First-principles data

Calculations on gaseous AlMe2(NMe3) (name: dimethyl(trimethylamine)aluminium) with ωB97X-D3(BJ) yield a Hirshfeld partial charge on aluminum of 0.19 e, a Hirshfeld partial charge on each Me ligand of -0.25 e, a Hirshfeld charge on the trimethylamine ligand of 0.30 e, an integrated spin density on the Al atom (Hirshfeld partitioning) of 0.74, an unpaired spin population on each methyl ligand from Hirshfeld analysis of 0.07 and a Hirshfeld spin population on the trimethylamine ligand of 0.11. With LAK + Landauer transport, we obtain for an hcp Ru bicrystal interface, asymmetric 33° grain boundary, plane pair (-1 -4 5 14)/(-1 -5 6 13) (remark: the same calculation in r2SCAN missed its lab check) an ASR (area-specific resistance) of 0.689 fΩ m², a 1 − T̄ for electrons incident from the (-1 -4 5 14) grain (T̄ = mean transmission probability) of 54.7 %, a 1 − T̄ for electrons incident from the (-1 -5 6 13) grain (T̄ = mean transmission probability) of 55.1 % and a Landauer G/A of 0.7961 ×10¹⁵ S/m². With r2SCAN, we obtain for a dangling bond of C3≡Si• type near the SiO2/4H-SiC(1-100) interface (0.2 Å into the 4H-SiC from interface 1, total charge 0, reaction: Si• + H2 → Si-H + H) (remark: one path at one site in one model; the end was held apart, and is no minimum; the same calculation in HSE06 missed its lab check) an EFS − E(DB⁰) − E(H2, gas) of 0.89 eV. Calculations on the gas-phase reaction TeH(iPr) → Te + C3H8 with PBE0-D3(BJ) (remark: not checked against measurements; spin-orbit coupling is treated only roughly) yield a molar enthalpy of reaction, Δ_rH_m, at 298 K of 78.7 kJ/mol and a reaction entropy ΔSr (298 K, 1 bar) of 108 J/(mol K).